First-principles data

According to r2SCAN + SOC, MnPd3Al4 [P4/mmm] has a Mn orbital moment for magnetization along the c axis of 0.021 μB and a μ_orb of Mn (spins ∥ a) of 0.009 μB.